| Compound | System | Theory | Remark | Energy as a hydroxyl beside two trapped electrons less that as a hydride (charge -1) [eV] |
|---|---|---|---|---|
| H interstitial defect in amorphous InGaZnO<sub>4</sub>, cooling rate = 3 K/ps | mean of the values at the individual sites | DFT-r2SCAN | a learned potential made the glass; not checked against measurements; some of its traps are shallow in r2SCAN, and may ionise in a larger cell | -0.24 |